NiAs-type titanium(II) telluride by GGA-PBE (remark: doubtful: it includes the strain energy of another functional's geometry) => ΔH_f -0.58 eV atom⁻¹
ScCu2AlO4 (#149) by GGA-PBEsol => ΔH_f -2.26 eV atom⁻¹
KBiF4 (#65) by GGA-PBEsol => ΔH_f -2.50 eV atom⁻¹
Ti3Mn3Sn2 (#187) by AM05 => ΔH_f -0.09 eV atom⁻¹
Lu2Ni3Si5 (Ibam) by GGA-PBE => ΔH_f -0.76 eV atom⁻¹
WMoO6 (P21) by r²SCAN (remark: doubtful: it includes the strain energy of another functional's geometry) => ΔH_f -2.21 eV atom⁻¹
Sn2GeAs4 (#11) by PET-OMAD-S (machine-learned potential) => ΔH_f 0.19 eV atom⁻¹
Ca2Hg3Si (R-3m) by PET-OMAD-S (machine-learned potential) => ΔH_f -0.34 eV atom⁻¹
SiGe7 (#25) by PET-MAD-S 1.6 (machine-learned potential) => ΔH_f 0.00 eV atom⁻¹
zinc-blende ZnS (#216) by r2SCAN+D3(BJ) => ΔH_f -1.03 eV atom⁻¹; vs measured: formation enthalpy -206 kJ/mol (zincblende, 298.15 K)
Sr3Hg2 (#127) by r²SCAN (remark: doubtful: it includes the strain energy of another functional's geometry) => ΔH_f -0.48 eV atom⁻¹
Hg10SSe8Te (Cm) by PET-MAD-S 1.6 (machine-learned potential) => ΔH_f -0.25 eV atom⁻¹
Mg2ZrTiO6 (#123) by MACE-MPA-0 (machine-learned potential) => ΔH_f -2.58 eV atom⁻¹
HfZrSiO6 (#156) by r2SCAN+rVV10 (remark: doubtful: it includes the strain energy of another functional's geometry) => ΔH_f -3.13 eV atom⁻¹
Zr8C3N5 (#12), C2/m configuration, 54% heteroatomic pairs by PET-OMat-S (machine-learned potential) => ΔH_f -1.53 eV atom⁻¹
Cs2SiSe4 (#12) by GGA-PBE => ΔH_f -1.02 eV atom⁻¹
SrGeS2 (#26) by PET-OMat-S (machine-learned potential) (remark: doubtful: it includes the strain energy of another functional's geometry) => ΔH_f -1.20 eV atom⁻¹
Th2Ge (#140) by r²SCAN => ΔH_f -0.65 eV atom⁻¹
Ti5SiN8 (#166) by PET-MAD-S 1.6 (machine-learned potential) => ΔH_f -1.47 eV atom⁻¹
Y2TaPO8 (#8) by r²SCAN (remark: doubtful: it includes the strain energy of another functional's geometry) => ΔH_f -3.11 eV atom⁻¹
Hf2MnCo (#107) by GGA-PBE (remark: doubtful: it includes the strain energy of another functional's geometry) => ΔH_f -0.28 eV atom⁻¹
Si2CO6 (#21) by r2SCAN+D3(BJ)-ATM => ΔH_f -2.25 eV atom⁻¹
KLaSn2O6 (P4/mmm) by GGA-PBE (remark: doubtful: it includes the strain energy of another functional's geometry) => ΔH_f -1.91 eV atom⁻¹
TaSbV2O10 (P4) by GGA-PBE (remark: doubtful: it includes the strain energy of another functional's geometry) => ΔH_f -2.13 eV atom⁻¹